the reaction Ru(CO)5* → Ru(CO)4* + CO* on Ru(0001)
functional: harmonic transition-state theory on r2SCAN+rVV10//rev-vdW-DF2
remark: the same calculation in rev-vdW-DF2 missed its lab check on barriers; a ligand is bound by another atom than usual; it probably has a faster way to split
log10 k_fwd (s⁻¹) at 200 °C: 12.0
log10 k_fwd (s⁻¹) at 300 °C: 12.2
log10 k_fwd (s⁻¹) at 400 °C: 12.3

α-cristobalite SiO₂(101) surface with 4.9 single silanol groups/nm², reaction O-GaMe2* + N2O → O-GaMe(OMe)* + N2 (oxidant's insertion; following O-H* + GaMe3 → O-GaMe2* + CH4; the grafted Ga is bonded to one O and one OH of the surface), 1.63 nm² cell
functional: HSE06-D3(BJ)//r2SCAN+rVV10 with a CCSD(T) cluster correction
remark: not checked against measurements
energy of adsorption of the unreacted species (exothermic taken as negative): -0.26 eV
ΔE_rxn (separated reactants → separated products): -3.43 eV
net energy change for adsorption plus surface reaction, starting from separated reactants and excluding product desorption: -3.56 eV
volatile by-product desorption energy: 0.13 eV

Si(110), with one H on each top Si atom, recoil ejection of H from the surface, kick 25° from the outward normal at a random open azimuth to the H atom, which has 1 H-Si bond to the surface and is outermost, 1.25 nm² cell at 0 K, one trajectory after a recoil of 3.763 eV
functional: r2SCAN molecular dynamics
normal translational energy E_n of H at time 2.47 fs: 2.07 eV
normal translational energy E_n of H at time 5.16 fs: 0.93 eV
normal translational energy E_n of H at time 10.52 fs: 0.25 eV
normal translational energy E_n of H at time 21.75 fs: 0.05 eV
normal translational energy E_n of H at time 46.34 fs: 0.01 eV

aqueous-phase reaction between Si(OH)₃(SiH₂CH₃) and HF forming SiH₃(CH₃) and SiF(OH)₃, undissociated molecules at 1 mol/L in pure water, no explicit solvent
functional: LC-ωPBE-D3(BJ)/SMD//B3LYP-D4
remark: checked against only a few measurements; the continuum hydrates HF too weakly
Gibbs free energy change for the reaction at 25 °C: -151.9 kJ mol⁻¹

OH-terminated α-Al₂O₃(0001) with 15.3 bridging OH nm⁻², band of the O-H stretch of weakly hydrogen-bonded OH bonded to two Al (2 modes per cell) at the reacting site before the step O-H* + (O)2MoF4* → (O)3MoF3* + HF (earlier: MoF6 binds at O-H and loses F as HF, then the grafted group loses F as HF to another O-H), 1.4 nm² cell
functional: rev-vdW-DF2
mean internuclear distance r of the bonds taking part in the stretch: 0.973 angstrom

the reaction AlH3(N(CH3)3)* → AlH3* + N(CH3)3* on Al/Sc-terminated Al3Sc(111) precovered with 2.5 Me-amd per nm², 2.03 nm² cell, Me-amd: N,N'-dimethylacetamidinate
functional: optB88-vdW//rev-vdW-DF2
remark: the same calculation in rev-vdW-DF2 missed its lab check on clean surfaces' barriers; the layer rearranges into a higher form than its reference, and a lower one may exist; it may split as it lands; only an estimate, as no saddle converged
activation energy (E_a) relative to the adsorbed reactant state: 0.55 eV

substitutional Cu on an Si site at the coincidence interface between tetragonal MoSi₂(110) and Si-terminated cubic 3C-SiC(111), one solute atom per 0.71 nm², matched at 4:9 surface cells, rotated by 0.1°, SiC strained by -2% and -2.3%
functional: DFT (r2SCAN)
remark: this method missed its lab check; an idealized interface, with no sites tried inside the SiC
Rice-Wang strengthening energy per solute atom (positive = strengthening, negative = embrittling), solute remaining on the MoSi₂ surface: -0.61 eV
change in work of separation per unit area, solute on the MoSi₂ fracture surface: -0.14 J m⁻²

4H-silicon carbide [P6₃mc], complex of an interstitial hydrogen atom and a scandium-for-silicon substitution, 4H polytype, charge -2, on the Si site with 4 C at 1.88 to 1.89 Å, atom: C with 3 Si at 1.80 to 1.83 Å and 1 Sc at 2.13 Å, 2.1 Å from the defect
functional: HSE06 ΔSCF on r2SCAN geometries
remark: such values missed their lab check
C 1s BE shift referenced to the same crystallographic site in the pristine host: -1.98 eV
C 1s core-level shift with respect to the site-averaged pristine bulk value: -2.00 eV

baddeleyite-type hafnium oxide, complex of an oxygen monovacancy and a scandium-for-hafnium substitution, on the O site with 3 Hf neighbours at a mean 2.08 Å, net spin 1 μB at charge 0 and 0 μB at charge -1, in a metastable form at charge -1
functional: r2SCAN + one-dimensional multiphonon theory with HSE06 coupling
remark: other routes probably dominate; such values missed their lab check badly, and real capture can be far faster
σ_n(T = 300 K) for direct multiphonon capture of an electron at a defect of charge 0: 3.8e-17 cm²

β-silicon nitride, complex of a hafnium-for-silicon substitution and a hafnium-for-silicon substitution, charge -1, spin 1/2, about C1 symmetry, nucleus: Si with 4 N at 1.68 to 1.75 Å, 3.0 Å from the atom with the most spin
functional: r2SCAN on HSE06 geometries
spin density integrated over the atom's Voronoi cell: 0.071 electrons

diffusion of the pair of substitutional Zn and a vacancy on Al sites along the Σ3 (112)[1-10] symmetric tilt grain boundary in CsCl-type IrAl
functional: DFT (PBEsol)
remark: not checked against measurements
ΔE_m ([1-10]): 2.22 eV
ΔE_m ([11-1]): 3.03 eV
migration barrier along the easiest direction, referenced to bulk: -0.30 eV
migration barrier in the easiest direction minus the bulk's, plus the segregation energy: 0.04 eV

a Si dangling bond (backed by three Si) with added SH near the interface of HfO2 on Si(001), 0.7 Å into the Si from interface 2, the lower (001) face of Si against HfO2
functional: HISS
remark: one site in one model; the site was built around H, so may be tight; a lower structure may be missing; the passivant also bonds to other atoms; a nearby site is lower; a lower state of another sort isn't counted; its depth differs with its charge; not checked against measurements
binding energy (positive if bound) relative to a free SH radical, charge 0 before and after: 3.70 eV
SH removal energy to a free SH radical with E_F at the silicon valence-band maximum: 3.67 eV
E_b (>0 bound, free SH radical reference) at midgap E_F of Si: 3.30 eV
binding energy (positive if bound) relative to a free SH radical, Fermi level at the CBM of Si: 2.60 eV